First-principles data

Calculations on interstitial hydrogen near the interface of an Al2O3 layer on In-terminated InP(001) (4.4 Å into the amorphous Al2O3 from interface 1, the upper cation-terminated (001) face of InP against Al2O3, bonded to 1 O at charge +1, bonded to 2 Al at charge -1) with HISS (remark: one site in one model; shallow levels aren't counted; its depth differs with its charge) yield a lowest-energy charge state over the entire InP bandgap of 1 e.
With HISS, we obtain for a Si dangling bond (backed by two Si and one Ge, a centre of the Pb family) near the interface of SiO2 on Si0.75Ge0.25(001) strained to Si (0.9 Å into the Si0.75Ge0.25 from interface 1, total charge +1, reaction: Si-H → H in one of that atom's back bonds) (remark: one path at one site in one model; a carrier stays in the bands, so the reacting atoms have another charge; the same calculation in HSE06 missed its lab check) an Ea (forward) of 1.83 eV, an Ea,rev of 0.07 eV and an energy change of the reaction (products minus reactants) of 1.76 eV.